trigonal Mg9Si2Te12 in P-31m, #162 / r²SCAN+rVV10 / E_form: -0.76 eV/atom
orthorhombic Cs2HfO3 in Cmce, #64 / HSE06 (on a learned potential's structures, which DFT didn't relax again where its forces were small, with any size correction from that potential's own relaxations, and in HSE06's lattice) / copper interstitial migration energy along the most favorable pathway (HSE06): 1.29 eV
Mo2GaC MAX phase in P63/mmc / DFT-r2SCAN / mean atomic volume: 13.2 Å^3/atom
tetragonal Be5CN2 in I-4m2, #119 / DFT-r2SCAN / magnetic moment: 0.00 μ_B/atom